According to transition-state theory with Eckart tunneling on PBE0-D3(BJ)//ωB97X-D3(BJ), the gas-phase abstraction Rh(EtCp)(cod) + H → Rh(cyclo[CH2CH2CHCHCH2CHCHCH])(EtCp) + H2 (cod: 1,5-cyclooctadiene) (remark: not checked against measurements) has a base-10 logarithm of the limiting high-pressure rate constant k_∞ in cm³ molecule⁻¹ s⁻¹ at 100 °C of -11.1, a base-10 logarithm of the limiting high-pressure rate constant k_∞ in cm³ molecule⁻¹ s⁻¹ at 200 °C of -11.0, a base-10 logarithm of the limiting high-pressure rate constant k_∞ in cm³ molecule⁻¹ s⁻¹ at 300 °C of -10.9 and a base-10 logarithm of the limiting high-pressure rate constant k_∞ in cm³ molecule⁻¹ s⁻¹ at 400 °C of -10.9. According to r²SCAN, an excess fluorine atom in a-Cu50Ta50 (mean over cells, most stable site half filled in equilibrium with ideal F2 gas) (remark: not checked against measurements; a learned potential made the glass) has a gas pressure at 25 °C as log₁₀(p/bar) of -78.1, a gas pressure at 100 °C as log₁₀(p/bar) of -60.7 and a gas pressure at 400 °C as log₁₀(p/bar) of -29.9. At the PBEsol level, F in an interstitial site of the (112) symmetric tilt grain boundary about [1-10] in C11b WSi2 (one solute atom per 0.82 nm²) (remark: not checked against measurements; on the faces it's nearly two separate defects) shows a solute-induced change in the work of separation per solute atom in the Rice-Wang model, lowest-energy site on either fracture surface (negative = embrittling) of -3.50 eV. According to HSE06 on r2SCAN geometries, a Zn atom (bonded to 4 O; 3.56 Å from the defect) at interstitial H (charge -1; as H on metal; nearest metals Ga at 1.7 Å, Zn at 1.7 Å, Zn at 2.7 Å, Ga at 3.3 Å and Ga at 3.3 Å) in a-InGaZnO4 (remark: such values missed their lab check; a learned potential made the glass; usually not the lowest form at this charge; includes a lasting rearrangement of the glass) has a zinc-67 quadrupolar coupling C_Q of -24.9 MHz. At the r2SCAN+rVV10 level, the removal of one surface atom as NH3(g) on F/H-terminated GaN(10-10) (F on every top Ga, H on every top N) with 4.1 HF nm⁻² adsorbed (0.99 nm² cell) (remark: not checked against measurements; a rebuilt layer, which a real surface needn't reach; an upper bound) shows an energy cost of removal at the easiest site found, with any ligands abstracted from the surface of 3.83 eV. At the r²SCAN level, interstitial H near the interface of Al2O3 on Ge(001) (3.9 Å into the Ge from interface 1, the upper (001) face of Ge against Al2O3, bonded to 2 Ge at charge +1, bonded to 1 Ge at charge -1) (remark: one site in one model; the same calculation in HSE06 missed its lab check) shows a U_eff (q = 0) of -0.04 eV. According to HSE06, Sr on Al's site in Ga3AlP4 (P-43m) (an ordered alloy) (remark: a charge may not be stable; not checked against measurements) has a max. stable charge state q of 1 e. At the r²SCAN level, an O atom (neighbours Ga at 1.97 Å (which has 5 O), Ga at 1.99 Å (4 O), In at 2.20 Å (5 O), In at 2.48 Å (5 O), In at 2.55 Å (6 O); 2.31 Å from the defect) at an O vacancy with one H 2.7 Å away (charge 0; as H on metal; the missing O was bonded to 2 In and 2 Ga; the metals nearest to the vacant site are In at 1.9 Å, Ga at 2.1 Å, In at 2.2 Å, Ga at 2.5 Å and Ga at 3.6 Å) in amorphous ternary oxide containing indium and gallium in a mole ratio of 2 to 1 (remark: not checked against measurements; a learned potential made the glass; this form is never the stable one in HSE06) shows a Fermi contact coupling A_iso of ¹⁷O of -52.8 MHz, a smallest-magnitude principal value of the ¹⁷O hyperfine tensor of -36.1 MHz, a ¹⁷O hyperfine principal value (intermediate in magnitude) of -36.7 MHz and a principal value of A(¹⁷O) with the largest magnitude of -85.7 MHz. At the r2SCAN-D4//ωB97X-D3(BJ) level, the gas-phase proton-transfer reaction Ta(CH3O)2Br3 + CH3OH → Ta(CH3O)3Br2 + HBr (remark: the same calculation in ωB97M-V missed its lab check on activation energies; the saddle lies below the separated products) shows a ΔH‡(298 K) relative to separated reactants on the singlet surface of -15.4 kJ/mol. At the r²SCAN level, a Ga atom (bonded to 5 O at 1.91 to 2.02 Å) in amorphous ternary oxide containing gallium and zinc in a mole ratio of 2 to 1 (defect-free, quenched sample 6) (remark: such values missed their lab check; a learned potential made the glass) shows a ⁷¹Ga quadrupole coupling constant (C_Q) of 25.0 MHz and an electric field gradient asymmetry parameter of 0.17. At the r2SCAN ΔSCF on r2SCAN+rVV10 geometries level, an N atom (in C4H13N2OSn; bonded to 2 C and Sn, and to Zn of the surface) of the adsorbed product of the step O-Sn(NMe2)3* + H2O → O-Sn(NMe2)2(OH)* + HNMe2 (earlier: Sn(NMe2)4 binds at O-H and loses NMe2 as HNMe2) on hydroxyl-terminated wurtzite ZnO(0001) with bridging OH at a surface density of 5.6 nm⁻² (coverage 0.92 per nm²) (remark: its lab check passed, but had no case like this; the slab has an unscreened polarization field; the slab's own field lowers the top's lines by roughly 0.2 eV against the substrate's; the product may have lower forms) shows an E_B(N 1s) (adsorbate-free surface E_vac = 0, calibrated to one experimental line) of 401.43 eV. According to r2SCAN+rVV10, the reaction O-H* + WF6 → O-WF5* + HF (first ligand exchange) on dried amorphous SiO2, with strained, exposed Si and 1.4 free OH per nm² (1.45 nm² cell) (remark: one patch of a glass that a learned potential made) has a zero-point vibrational energy (ZPVE) correction to the transition state energy with respect to the isolated reactants of -0.03 eV and a ZPE(separated products) − ZPE(separated reactants) of -0.07 eV. According to rev-vdW-DF2//r2SCAN+rVV10, the etch step (*Si)2(*SiH)SiCl + Cl2(g) → (*Si)(*SiH)SiCl2 + *SiCl (Cl2 breaking the Si-Si back bond) on Si(100)-(2×1):H with one H on each dimer atom (1.18 nm² cell) (remark: not checked against measurements) has a reaction energy ΔE_r from the isolated reactants to the product of -1.78 eV. According to r²SCAN, an O atom (bonded to 4 In; 3.26 Å from the defect) at an O vacancy (charge 0; the missing O was bonded to 4 In; nearest metals In at 1.5 Å, In at 2.2 Å, In at 2.2 Å, In at 2.5 Å and In at 3.7 Å) in amorphous ternary oxide containing indium and gallium in a mole ratio of 3 to 1 (remark: such values missed their lab check; a learned potential made the glass; the sign means little, as η is near 1) has a C_Q(¹⁷O) of -1.87 MHz and an electric field gradient asymmetry parameter of 0.90. According to HISS, substitutional As on the Si sublattice with added H, near the interface of HfO2/SiO2 on Si0.75Ge0.25(001) with the in-plane lattice constant of Si (3.1 Å into the Si0.75Ge0.25 from interface 1, the upper (001) face of Si0.75Ge0.25 against SiO2) (remark: one site in one model; shallow levels aren't counted; the passivant doesn't stay bonded at the defect) has a most stable defect charge state with the Fermi energy at the valence-band maximum of Si0.75Ge0.25 of 2 e and a thermodynamically stable charge state at E_F = E_CBM in Si0.75Ge0.25 of 0.00 e. According to transition-state theory on RPBE with r2SCAN+rVV10's prefactor, an isolated Zn adatom at the B-type step (triangular microfacet) on Al(111) (remark: the same calculation in r2SCAN+rVV10 missed its lab check on barriers; only a scale, as the barrier is under 3 kT) has a jump rate per path over the step edge to the lower terrace at 25 °C of 3.2e+11 s⁻¹, a jump rate per path over the step edge to the lower terrace at 100 °C of 4.2e+11 s⁻¹, a jump rate per path over the step edge to the lower terrace at 250 °C of 5.8e+11 s⁻¹ and a jump rate per path over the step edge to the lower terrace at 400 °C of 6.9e+11 s⁻¹. At the HSE06 level, Mo on the Zr site (MoZr) in m-zirconium(IV) oxide (charge -1, spin 3/2, about C1 symmetry, nucleus: O with 3 Zr at 2.14 to 2.25 Å and 1 Mo at 2.16 Å, 2.16 Å from the atom with the most spin) shows a Fermi contact hyperfine coupling a_iso of ¹⁷O of 1.43 MHz, an axial component of the ¹⁷O hyperfine tensor, (A∥ − A_iso)/2 of 1.08 MHz, a ¹⁷O quadrupole coupling constant of -1.56 MHz, an asymmetry parameter η of 0.31, a Voronoi spin population of the atom of 0.059 electrons and a site-projected net spin of s character (PAW sphere) of -0.001 electrons. According to transition-state theory on RPBE with PBEsol's prefactor, P_1 on Ru(10-10) (remark: the same calculation in r2SCAN+rVV10 missed its lab check on barriers; the slab's magnetism may be an artefact) has a rate constant k_hop(25 °C) per path, easiest direction of 130 s⁻¹, a rate constant k_hop(100 °C) per path, easiest direction of 17000 s⁻¹, a rate constant k_hop(250 °C) per path, easiest direction of 4.6e+06 s⁻¹ and a rate constant k_hop(400 °C) per path, easiest direction of 1e+08 s⁻¹. At the DD-PBE0 on HSE06 geometries level, Tc on the Ti site (TcTi) in rutile titanium(IV) oxide (P42/mnm) (charge -2, spin 3/2, about Cs symmetry) (remark: this charge is never the stable one) shows an integrated spin density summed over all O sites of 0.37 electrons, an integrated spin density summed over all Tc sites of 1.65 electrons and an integrated spin density summed over all Ti sites of 0.98 electrons. According to r²SCAN, an O atom (bonded to 1 In and 2 Ga; 3.78 Å from the defect) at interstitial H (charge -1; as H on metal; nearest metals In at 1.9 Å, Ga at 1.9 Å, Zn at 2.0 Å, Ga at 3.1 Å and Ga at 3.3 Å) in amorphous mixed oxide of indium, gallium and zinc in the atomic proportions 1:3:2 (remark: such values missed their lab check; a learned potential made the glass; usually not the lowest form at this charge) has a C_Q(¹⁷O) of 5.25 MHz and an electric field gradient asymmetry parameter of 0.17. According to PBE0-D3(BJ)//ωB97X-D3(BJ), ZrCl2(NiPr2)⁻ formation by electron attachment to gas-phase ZrCl3(NiPr2) with loss of a neutral chlorine atom (remark: not checked against measurements) has a reaction threshold energy from thermochemistry at 0 K of 4.42 eV. At the RPBE level, Ti at the Σ9 (114)[1-10] symmetric tilt grain boundary in fcc Ir (one solute atom per 1.25 nm²) (remark: only its sign in r2SCAN was checked against measurements; the parted cell's thin grains changed as it relaxed) shows a change in ideal work of separation per segregant atom, Rice-Wang thermodynamic model, segregant remaining at its as-fractured site (negative if embrittling) of 0.51 eV. According to r2SCAN on r2SCAN+rVV10 geometries, a surface Cu atom (bonded to 9 Cu, and to C of the adsorbate; 0.2 Å above the adsorbate-free surface's top heavy atom; one of 4 alike) beside intact adsorbed Co2(CO)8 on Cu(111) (clean surface) (coverage 1.14 per nm²) (remark: at best metastable, as a reacted form is lower) has an initial-state Bader charge of Cu (no core hole) of 0.10 e, a Cu Bader charge (core-hole state, incl. hole charge) of 0.57 e and a highest minus lowest initial-state Cu 2p3/2 core-level shift (CLS) among like atoms of 0.09 eV. According to PBEsol on HSE06 geometries, Mo on the Si site (MoSi) in 4H-carborundum (P63mc) (4H polytype, charge 0, spin 1, on the quasi-cubic site of Si, about C3v symmetry, nucleus: Mo with 4 C at 2.02 to 2.07 Å, part of the defect and with the most spin) has a Voronoi spin population of the atom of 1.399 electrons. According to r²SCAN, an In atom (bonded to 5 O at 2.04 to 2.18 Å) in amorphous mixed oxide of indium, gallium and zinc in the atomic proportions 1:4:1 (defect-free, quenched sample 7) (remark: such values missed their lab check, which had only other elements; a learned potential made the glass) has a nuclear quadrupole interaction constant C_Q(¹¹⁵In) of 83 MHz and an electric field gradient asymmetry parameter of 0.49. According to r²SCAN, an O atom (bonded to 1 In and 3 Zn; 3.35 Å from the defect) at an O vacancy with one H 2.1 Å away (charge -1; as H on metal; the missing O was bonded to 2 In and 2 Zn; the metals nearest to the vacant site are In at 1.4 Å, Zn at 2.2 Å, Zn at 2.6 Å, Zn at 2.7 Å and In at 2.7 Å) in amorphous mixed oxide of indium, gallium and zinc in the atomic proportions 5:1:6 (remark: not checked against measurements; a learned potential made the glass; the structure isn't a minimum in HSE06; it may ionize in a larger cell; metals trap two of the electrons, and in HSE06 such forms are almost never as stable as charge +1; without the cell's charged background, about 0.2 eV higher per unit of positive charge; with the core hole its sign may differ) has an O 1s binding energy shift in the initial-state approximation, relative to the O mean in the pristine film of 0.30 eV and a defect-induced initial-state shift in the O 1s binding energy of the same atom of 0.01 eV. At the r²SCAN level, the complex formed by interstitial H and Sc on the Al site (H(i)–Sc(Al)) in AlN (aluminium nitride) (net spin 0 μB at charge +1 and 1 μB at charge 0, in a metastable form at charge 0) (remark: one charge is never the lowest (negative U); such values missed their lab check) shows a PL band width W(0 K) for hole capture by the 0 state of 0.63 eV. At the r2SCAN+rVV10 level, a free-standing (111) slab of polar orthorhombic (Pca21) HfO2 with 6 cation layers (polar axis c, 1×2 cell, with 2 × (OH⁻ added on the positive face and H⁺ added on the negative face), doped with 2 Al for Hf and 1 O vacancy per 90 Å² cell, dopants in the outermost cation layer at the polarization's negative face) (remark: not checked against measurements; includes a lasting rearrangement of the host) shows a mean change on doping in the bond vectors of cation layer 1, counted from the polarization's positive face of 0.00 angstrom, a mean change on doping in the bond vectors of cation layer 2, counted from the polarization's positive face of 0.00 angstrom, a mean change on doping in the bond vectors of cation layer 3, counted from the polarization's positive face of 0.00 angstrom, a mean change on doping in the bond vectors of cation layer 4, counted from the polarization's positive face of 0.01 angstrom, a mean change on doping in the bond vectors of cation layer 5, counted from the polarization's positive face of 0.06 angstrom and a mean change on doping in the bond vectors of cation layer 6, counted from the polarization's positive face of 0.38 angstrom. At the HSE06 on r2SCAN+rVV10 geometries level, polar orthorhombic (Pca21) Hf0.5Zr0.5O2 with Ce on 12.5% of the cation sites ((001) film at -2% biaxial strain, one quasi-random Hf14Zr14Ce4O64 cell, uniform polarization reversal with oxygen crossing the cation planes, through Pbcm) shows a computed energy gap (at the transition state) of 3.89 eV. According to rev-vdW-DF2, the reaction Rh(C2H4)2(acac)* → Rh(CH3C(O)CHC(CH2)O)(C2H4)2* + H* on Rh(211) precovered with 7.9 NH per nm² (1.78 nm² cell, acac: acetylacetonate) (remark: this method missed its lab check on clean surfaces' barriers) has a barrier height from the adsorbed reactant to the transition state of 1.33 eV and a transition-state energy referenced to the vapor-phase reactant of 0.08 eV. According to ωB97M-V//ωB97X-D3(BJ), the vapor-phase oxidative addition (OA) step IrCl(CO)2 + CH4 → IrH(CH3)Cl(CO)2 (remark: this method missed its lab check on transition metals' reaction enthalpies) has an enthalpy of reaction at 298 K of -9.3 kJ/mol, a ΔG of reaction at 100 °C and 1 bar of 40.1 kJ/mol, a ΔG of reaction at 200 °C and 1 bar of 53.2 kJ/mol, a ΔG of reaction at 300 °C and 1 bar of 66.1 kJ/mol and a ΔG of reaction at 400 °C and 1 bar of 78.7 kJ/mol. At the ωB97M-V/SMD//B3LYP-D4 level, rupture of the Si–O linkage of Si(CH2CH2CF3)(CH3)2–OSiH3 by aqueous H3PO4, as a cluster model of a silylated oxide or low-k film (3 further explicit waters, etchant at 1 mol/L, direct path with no adduct) (remark: this method missed its lab check) shows a relative Gibbs energy of the pre-reactive complex (25 °C, separated reactants as zero) of 24.2 kJ/mol, a Gibbs free energy of the transition state (Si–O formation, Si–O cleavage and 3 H transfers) relative to the separated reactants at 25 °C of 104.2 kJ/mol and a Gibbs free energy of the product complex relative to the separated reactants at 25 °C of 19.4 kJ/mol.